First-principles data

transition-state theory on ωB97M-V//r²SCAN+rVV10 gives the reaction MoO2Cl2 → MoO2Cl* + Cl* at a full inhibitor layer of (dimethylamino)trimethylsilane (bound by SiMe3(NMe2) + H* → SiC3H9* + C2H7N; 3.4 per nm²), less one molecule per cell, on amorphous InGaZnO4 with 6.9 OH per nm² (1.16 nm² cell, gas at 10 Pa) (remark: not checked against measurements; one patch of a glass that a learned potential made; the product can fall back, so it assumes a further step that takes 1 s; the slab has a lower form; with estimated vibrations) a log10 of the net rate per site in s⁻¹ at 250 °C, ignoring competing reactions of 4.1, a log10 of the net rate per site in s⁻¹ at 400 °C, ignoring competing reactions of 0.7 and a log10 of the net rate per site in s⁻¹ at 550 °C, ignoring competing reactions of -1.8.
transition-state theory on ωB97M-V//r²SCAN+rVV10 gives the reaction O-[C4H12NSi]* + Hf(NMe2)4 → O-Hf(NMe2)3* + [C4H12NSi]NMe2 (Hf(NMe2)4 = tetrakis(dimethylamido)hafnium) at a full inhibitor layer of bis(dimethylamino)dimethylsilane (bound by SiMe2(NMe2)2 + H* → SiC4H12N* + C2H7N; 1.7 per nm²) on a-HfO$_{2}$ with an OH site density of 6.7 sites/nm² (cell footprint 1.19 nm², gas pressure set to 10 Pa) (remark: not checked against measurements; a higher saddle may lie on the way; an unconfirmed saddle; one patch of a glass that a learned potential made; other bonds change too; with estimated vibrations) a log10 of the net rate per site in s⁻¹ at 150 °C, ignoring competing reactions of -17.8, a log10 of the net rate per site in s⁻¹ at 250 °C, ignoring competing reactions of -15.9 and a log10 of the net rate per site in s⁻¹ at 350 °C, ignoring competing reactions of -14.5.
transition-state theory on optB88-vdW//r²SCAN+rVV10 predicts that the reaction O-H* + Ru(tmm)(CO)3 → O-Ru(CO)3(tmm·H)* (Ru(tmm)(CO)3 = tricarbonyl(trimethylenemethane)ruthenium) at a full inhibitor layer of 3-hexyne (bound by hexyne + H* → C6H11*; 2.7 per nm²) on amorphous MoO$_{3}$ with 4.1 OH/nm² (model of the native oxide on Mo) (cell footprint 1.46 nm², gas pressure set to 10 Pa) (remark: not checked against measurements; a structure isn't fully relaxed; from a constrained structure, not a true saddle; one patch of a glass that a learned potential made; the product can fall back, so it assumes a further step that takes 1 s; with estimated vibrations) has a log10 of the net rate per site in s⁻¹ at 150 °C, ignoring competing reactions of -17.6, a log10 of the net rate per site in s⁻¹ at 250 °C, ignoring competing reactions of -16.7 and a log10 of the net rate per site in s⁻¹ at 350 °C, ignoring competing reactions of -16.2.
transition-state theory on r²SCAN+rVV10 predicts that the reaction Hf(NMe2)4 → C8H23HfN4* + H* (by C-H scission; Hf(NMe2)4 = tetrakis(dimethylamido)hafnium) at a full inhibitor layer of methanesulfonic acid (bound by MeSO3H → CH3SO3* + ½ H2; 5.4 per nm²), less one molecule per cell, on clean Cu(111) surface (cell footprint 1.48 nm², gas pressure set to 10 Pa) (remark: not checked against measurements; an unconfirmed saddle; assumes that the H is carried off; the inhibitors move aside, over an unknown barrier; the reference layer relaxed to a lower form; with estimated vibrations) has a log10 of the net rate per site in s⁻¹ at 150 °C, ignoring competing reactions of 3.9, a log10 of the net rate per site in s⁻¹ at 250 °C, ignoring competing reactions of 2.5 and a log10 of the net rate per site in s⁻¹ at 350 °C, ignoring competing reactions of 1.3.
transition-state theory on r²SCAN+rVV10 predicts that the reaction Hacac → C5H7O2* + H* (by C-H scission, with the H going to the surface's N; Hacac = acetylacetone (enol)) on clean TiN(100) (cell footprint 1.16 nm², gas pressure set to 10 Pa) (remark: this method missed its lab check on sticking probabilities; the product can fall back, so it assumes a further step that takes 1 s; with estimated vibrations) has a log10 of the net rate per site in s⁻¹ at 150 °C, ignoring competing reactions of -9.7, a log10 of the net rate per site in s⁻¹ at 250 °C, ignoring competing reactions of -7.6, a log10 of the net rate per site in s⁻¹ at 350 °C, ignoring competing reactions of -6.2 and a log10 of the net rate per site in s⁻¹ at 450 °C, ignoring competing reactions of -5.9.
transition-state theory on rev-vdW-DF2//r²SCAN+rVV10 gives the reaction O-H* + Ru(tmm)(CO)3 → O-Ru(CO)3(tmm·H)* (Ru(tmm)(CO)3 = tricarbonyl(trimethylenemethane)ruthenium) at a full inhibitor layer of 2,2,6,6-tetramethyl-3,5-heptanedione (enol) (bound by Hthd + OH* → C11H19O2* + H2O; 1.4 per nm²), less one molecule per cell, on a-SiO$_{2}$ with an OH site density of 4.1 sites/nm² (cell footprint 1.45 nm², gas pressure set to 10 Pa) (remark: not checked against measurements; one patch of a glass that a learned potential made; the product can fall back, so it assumes a further step that takes 1 s; the slab has a lower form; with estimated vibrations) a log10 of the net rate per site in s⁻¹ at 150 °C, ignoring competing reactions of -6.3, a log10 of the net rate per site in s⁻¹ at 250 °C, ignoring competing reactions of -7.7 and a log10 of the net rate per site in s⁻¹ at 350 °C, ignoring competing reactions of -8.8.
transition-state theory on ωB97M-V//r²SCAN+rVV10 gives the reaction Mo(CO)6 → MoC6O6(NH2)* (in which the surface's Si-N bond parts, with what it took from the surface in brackets) at a full inhibitor layer of butyltrihydroxysilane (bound by Si(nBu)(OH)3 + NH2* → SiC4H11O3* + NH3; 3.4 per nm²), less one molecule per cell, on amorphous Si3N4 with 4.3 NH2 and 4.3 NH per nm² (1.16 nm² cell, gas at 10 Pa) (remark: not checked against measurements; its edge-sharing tetrahedra may be unusually reactive; one patch of a glass that a learned potential made; the product can fall back, so it assumes a further step that takes 1 s; the reference layer relaxed to a lower form; the slab has a lower form; with estimated vibrations) a log10 of the net rate per site in s⁻¹ at 150 °C, ignoring competing reactions of -20.1, a log10 of the net rate per site in s⁻¹ at 250 °C, ignoring competing reactions of -17.5 and a log10 of the net rate per site in s⁻¹ at 350 °C, ignoring competing reactions of -16.8.
transition-state theory on optB88-vdW//r²SCAN+rVV10 predicts that the reaction [C4H9O3P]H* + Ru(EtCp)2 → [C4H9O3P]Ru(EtCp)* + EtCpH (Ru(EtCp)2 = bis(ethylcyclopentadienyl)ruthenium) at a full inhibitor layer of butylphosphonic acid (bound by BuPO3H2 + OH* → PC4H10O3* + H2O; 5.4 per nm²) on a-Al$_{2}$O$_{3}$ with an OH site density of 7.2 sites/nm² (cell footprint 1.11 nm², gas pressure set to 10 Pa) (remark: not checked against measurements; an unconfirmed saddle; one patch of a glass that a learned potential made; the reference layer relaxed to a lower form; the separated products may be too high; the slab has a lower form; with estimated vibrations) has a log10 of the net rate per site in s⁻¹ at 150 °C, ignoring competing reactions of -31.2, a log10 of the net rate per site in s⁻¹ at 250 °C, ignoring competing reactions of -25.7 and a log10 of the net rate per site in s⁻¹ at 350 °C, ignoring competing reactions of -22.0.
transition-state theory on r²SCAN+rVV10 gives the reaction [C5H6O2]H* + HfCl4 → [C5H6O2]HfCl3* + HCl at a full inhibitor layer of acetylacetone (enol) (bound by Hacac → C5H7O2* + ½ H2; 2.5 per nm²) on bare Ru(0001) (1.57 nm² cell, gas at 10 Pa) (remark: not checked against measurements; with estimated vibrations) a log10 of the net rate per site in s⁻¹ at 150 °C, ignoring competing reactions of -4.1, a log10 of the net rate per site in s⁻¹ at 250 °C, ignoring competing reactions of -2.2 and a log10 of the net rate per site in s⁻¹ at 350 °C, ignoring competing reactions of -1.9.
transition-state theory on r²SCAN+rVV10 predicts that the reaction Ru(tmm)(CO)3 → Ru(tmm)(CO)2* + CO (Ru(tmm)(CO)3 = tricarbonyl(trimethylenemethane)ruthenium) at a full inhibitor layer of acetic acid (bound by AcOH + OH* → C2H3O2* + H2O; 4.5 per nm²) on hydroxylated monoclinic ZrO2(-111), with 4.5 bridging OH per nm² (1.33 nm² cell, gas at 10 Pa) (remark: not checked against measurements; from a constrained structure, not a true saddle; the final products' energy is unknown; with estimated vibrations) has a log10 of the net rate per site in s⁻¹ at 150 °C, ignoring competing reactions of -34.1, a log10 of the net rate per site in s⁻¹ at 250 °C, ignoring competing reactions of -27.8 and a log10 of the net rate per site in s⁻¹ at 350 °C, ignoring competing reactions of -23.4.
transition-state theory on r²SCAN+rVV10 predicts that the reaction MoO2Cl2 → MoO2Cl* + Cl* at a full inhibitor layer of dichlorodimethylsilane (bound by SiMe2Cl2 → SiC2H6* + 2 Cl*; 2.0 per nm²), less one molecule per cell, on clean W(110) surface (cell footprint 1.48 nm², gas pressure set to 10 Pa) (remark: not checked against measurements; the product can fall back, so it assumes a further step that takes 1 s; with estimated vibrations) has a log10 of the net rate per site in s⁻¹ at 250 °C, ignoring competing reactions of -4.7, a log10 of the net rate per site in s⁻¹ at 400 °C, ignoring competing reactions of -3.6 and a log10 of the net rate per site in s⁻¹ at 550 °C, ignoring competing reactions of -3.0.
transition-state theory on r²SCAN+rVV10 predicts that the reaction RuO4 → RuO3* + O* on Mo(110)-(2×1)-O (0.5 ML, threefold hollow sites) (cell footprint 1.12 nm², gas pressure set to 10 Pa) (remark: this method missed its lab check on sticking probabilities; a higher saddle may lie on the way; includes a rearrangement of the surface; other bonds change too; the adsorbed molecule has a nearly broken bond; the product can fall back, so it assumes a further step that takes 1 s) has a log10 of the net rate per site in s⁻¹ at 150 °C, ignoring competing reactions of -2.3, a log10 of the net rate per site in s⁻¹ at 250 °C, ignoring competing reactions of -1.8, a log10 of the net rate per site in s⁻¹ at 350 °C, ignoring competing reactions of -1.4 and a log10 of the net rate per site in s⁻¹ at 450 °C, ignoring competing reactions of -1.2.
transition-state theory on ωB97M-V//r²SCAN+rVV10 predicts that the reaction O-H* + MoO2(acac)2 → O-MoO2(acac)* + Hacac (MoO2(acac)2 = bis(acetylacetonato)dioxomolybdenum) on a-TiO$_{2}$ with an OH site density of 4.1 sites/nm² (cell footprint 1.46 nm², gas pressure set to 10 Pa) (remark: r2SCAN+rVV10 missed its lab check on sticking probabilities; a lower path may exist; a lower, reacted state exists; one patch of a glass that a learned potential made; the saddle may be that of another motion; with estimated vibrations) has a log10 of the net rate per site in s⁻¹ at 150 °C, ignoring competing reactions of 2.6, a log10 of the net rate per site in s⁻¹ at 250 °C, ignoring competing reactions of 3.5, a log10 of the net rate per site in s⁻¹ at 350 °C, ignoring competing reactions of 2.4 and a log10 of the net rate per site in s⁻¹ at 450 °C, ignoring competing reactions of 1.6.
transition-state theory on optB88-vdW//r²SCAN+rVV10 gives the reaction [C2H5O]* + MoCl5 → Cl* + [C2H5O]MoCl4 at a full inhibitor layer of ethanol (bound by EtOH + OH* → C2H5O* + H2O; 4.7 per nm²), less one molecule per cell, on a-Ta$_{2}$O$_{5}$ with an OH site density of 4.7 sites/nm² (cell footprint 1.27 nm², gas pressure set to 10 Pa) (remark: not checked against measurements; from a constrained structure, not a true saddle; in the adsorbed product the ligand only bridges to the surface; one patch of a glass that a learned potential made; the separated products may be too high; the slab has a lower form; the top may be a constrained point on the way into the layer; with estimated vibrations) a log10 of the net rate per site in s⁻¹ at 250 °C, ignoring competing reactions of 2.5, a log10 of the net rate per site in s⁻¹ at 400 °C, ignoring competing reactions of 1.8 and a log10 of the net rate per site in s⁻¹ at 550 °C, ignoring competing reactions of 1.4.
transition-state theory on optB88-vdW//r²SCAN+rVV10 gives the reaction Si-H* + Mo(NMe2)4 → Si-Mo(NMe2)3* + HNMe2 (Mo(NMe2)4 = tetrakis(dimethylamido)molybdenum) on Si(100) (2×1) reconstructed surface with every dimer atom capped by one H (cell footprint 1.18 nm², gas pressure set to 10 Pa) (remark: r2SCAN+rVV10 missed its lab check on sticking probabilities; a higher saddle may lie on the way; an electron probably moves on adsorption) a log10 of the net rate per site in s⁻¹ at 150 °C, ignoring competing reactions of 0.0, a log10 of the net rate per site in s⁻¹ at 250 °C, ignoring competing reactions of -0.2, a log10 of the net rate per site in s⁻¹ at 350 °C, ignoring competing reactions of -0.4 and a log10 of the net rate per site in s⁻¹ at 450 °C, ignoring competing reactions of -0.4.